First-principles data

Ti2CuAu3In2 (space group P-4m2) by HSE06 hybrid DFT → formation energy -0.28 eV per atom